DFT results

tetragonal La₂IrPt₃Si₄ (P4̄m2, No. 115) by r2SCAN → DOS within ~0.4 eV of E_F 0.456 states/eV per atom
tetragonal NiAl₈ (I4/mmm, No. 139), silicon at the aluminum position (next to 11 Al and 1 Ni), on 1 of 24 sublattice sites by r2SCAN → unit cell dimension a 8.323 Å, unit cell dimension c 3.874 Å, average bond length at the dopant site (12 nearest neighbors) 2.781 Å, lattice volume change on a per-atom basis -0.639 %